Calculated properties

Compound & Space group & Theory & Electrical resistivity of a square nanowire 8 nm wide at 300 K (r2SCAN, with any SOC correction) [uOhm cm] & Drude momentum relaxation time of electrons at 300 K in r2SCAN, with any spin-orbit coupling correction included [fs] & Electron-phonon resistivity at 77 K in the Ziman approximation [uOhm cm] & Plasma frequency (r2SCAN, with any SOC correction) [eV] & d ln ρ$_{e}$-ph/dT at T = 300 K (r2SCAN, SOC-corrected where applicable) [% per K] & Resistivity anisotropy ρ$_{max}$/ρ$_{min}$ (r2SCAN, with any spin-orbit correction) \\
\hline
SrMgAg$_{2}$ & P6$_{3}$/mmc & DFT (r2SCAN) & 18.9 & 14.3 & 2.14 & 5.66 & 0.348 & 2.02 \\